Within r²SCAN+rVV10, rhombohedral HgTaS2 in R-3m, #166 is found to have a charge-current spin polarization Pj (majority spin positive) of 0.00 %, a Fermi velocity (RMS average) of 5.70 10⁵ m/s, an ωp,min over all directions of 2.14 eV, a ρ × λ of 18.4 10⁻¹⁶ Ω m², a best-axis ρλ product of 13.9 10⁻¹⁶ Ω m² and a highest ρλ among the transport axes of 52.1 10⁻¹⁶ Ω m².

Within r²SCAN, Ba2C6(CN2) in P-3m1 is found to have a charge-current spin polarization Pj (majority spin positive) of 0.00 %, an ωp,min over all directions of 0.71 eV, a largest principal plasma frequency of 4.60 eV, a ρ × λ of 30.9 10⁻¹⁶ Ω m², a best-axis ρλ product of 21.2 10⁻¹⁶ Ω m² and a highest ρλ among the transport axes of 380.9 10⁻¹⁶ Ω m².

hexagonal YVGe3 in P6_3/mmc, #194 was studied in r²SCAN, where its charge-current spin polarization Pj (majority spin positive) equals 0.00 %, its ωp,min over all directions equals 0.62 eV, its largest principal plasma frequency equals 1.00 eV, its ρ × λ equals 134.0 10⁻¹⁶ Ω m², its best-axis ρλ product equals 112.9 10⁻¹⁶ Ω m² and its highest ρλ among the transport axes equals 214.3 10⁻¹⁶ Ω m².

Within r²SCAN, orthorhombic Pd4Pt2B in Fddd, #70 is found to have a charge-current spin polarization Pj (majority spin positive) of 0.00 %, an ωp,min over all directions of 4.95 eV, a largest principal plasma frequency of 5.13 eV, a ρ × λ of 9.7 10⁻¹⁶ Ω m², a best-axis ρλ product of 9.2 10⁻¹⁶ Ω m² and a highest ρλ among the transport axes of 10.0 10⁻¹⁶ Ω m².

Within r²SCAN, Heusler Ni2ZrGa in Fm-3m, #225 is found to have a charge-current spin polarization Pj (majority spin positive) of 0.00 %, an ωp,min over all directions of 4.27 eV, a largest principal plasma frequency of 4.27 eV, a ρ × λ of 9.9 10⁻¹⁶ Ω m², a best-axis ρλ product of 9.9 10⁻¹⁶ Ω m² and a highest ρλ among the transport axes of 9.9 10⁻¹⁶ Ω m².

AgO2 in P-3m1 was studied in r²SCAN+rVV10, where its charge-current spin polarization Pj (majority spin positive) equals 0.00 %, its Fermi velocity (RMS average) equals 2.97 10⁵ m/s, its ωp,min over all directions equals 1.40 eV, its ρ × λ equals 18.8 10⁻¹⁶ Ω m², its best-axis ρλ product equals 14.1 10⁻¹⁶ Ω m² and its highest ρλ among the transport axes equals 56.9 10⁻¹⁶ Ω m².

tetragonal Mo2O in I4_1/amd, #141 was studied in r²SCAN, where its charge-current spin polarization Pj (majority spin positive) equals 0.00 %, its ωp,min over all directions equals 3.87 eV, its largest principal plasma frequency equals 5.24 eV, its ρ × λ equals 9.8 10⁻¹⁶ Ω m², its best-axis ρλ product equals 8.6 10⁻¹⁶ Ω m² and its highest ρλ among the transport axes equals 13.7 10⁻¹⁶ Ω m².

L12 TiPd3 was studied in r²SCAN, where its charge-current spin polarization Pj (majority spin positive) equals 0.00 %, its ωp,min over all directions equals 2.63 eV, its largest principal plasma frequency equals 2.63 eV, its ρ × λ equals 32.0 10⁻¹⁶ Ω m², its best-axis ρλ product equals 32.0 10⁻¹⁶ Ω m² and its highest ρλ among the transport axes equals 32.0 10⁻¹⁶ Ω m².